DFT results

At the CHGNet 0.3.0+D3(BJ) (machine-learned potential) level, Al₂Ga₃As₃Sb₂ [I4̄m2] (remark: without LO-TO splitting) shows a highest phonon wavenumber at q = 0 (without LO–TO splitting) of 228 cm⁻¹. According to PET-OMat-S (machine-learned potential), CaSrAsBr [Pmm2] (on the lattice of SrCaAsI) (remark: without LO-TO splitting) has a highest phonon wavenumber at q = 0 (without LO–TO splitting) of 209 cm⁻¹. According to MACE-MPA-0 (machine-learned potential), TaTiSn₂O₆ [P4/mmm] (remark: without LO-TO splitting) has a highest phonon wavenumber at q = 0 (without LO–TO splitting) of 546 cm⁻¹. At the SevenNet-0 (machine-learned potential) level, TaLi₂SbO₆ [R3] (remark: without LO-TO splitting) shows a highest phonon wavenumber at q = 0 (without LO–TO splitting) of 813 cm⁻¹. At the PET-MAD-S 1.6 (machine-learned potential) level, AlInSc₂N₄ [Pmmm] (remark: without LO-TO splitting) shows a highest phonon wavenumber at q = 0 (without LO–TO splitting) of 666 cm⁻¹. At the PET-OMat-S (machine-learned potential) level, Ni₂CoRuSi₈ [P4mm] (remark: without LO-TO splitting) shows a highest phonon wavenumber at q = 0 (without LO–TO splitting) of 373 cm⁻¹. According to DFT (PBEsol), BaBrI [F4̄3m] (at 4 GPa) (remark: without LO-TO splitting) has a highest phonon wavenumber at q = 0 (without LO–TO splitting) of 121 cm⁻¹. According to rigid-ion Morse (force field), ZrGeSi₂O₈ [C2] (remark: without LO-TO splitting) has a highest phonon wavenumber at q = 0 (without LO–TO splitting) of 1051 cm⁻¹.